First-principles data

Calculations on the CH-covered Si-terminated HfSi(210) surface (cell axes b < c < a) (slab cell with a surface area of 1.07 nm²) with rev-vdW-DF2 yield a work function (11.2 per nm²) of 4.16 eV and a mean Bader charge per adsorbate (11.2 per nm²) of -1.68 e. With rev-vdW-DF2, we obtain for an adlayer of NH2 on Si-terminated hexagonal MoSi2(10-11) (1.07 nm² cell) (remark: the surface itself rearranges; may be far too high, as forms that rebuild the surface were set aside) a work function (16.9 per nm²) of 2.60 eV and a mean Bader charge per adsorbate (16.9 per nm²) of -0.76 e.